At the PBE level, YBCO (YBa2Cu3O7) shows a D(E) averaged from about 0.4 eV below to about 0.4 eV above E_F of 0.332 states/eV per atom.
According to PBE, a neutral C monovacancy (V_C) in ScTaInC (P-6m2, No. 187) (32-atom supercell) has a D(E) averaged from about 0.4 eV below to about 0.4 eV above E_F of 0.451 states/eV per atom.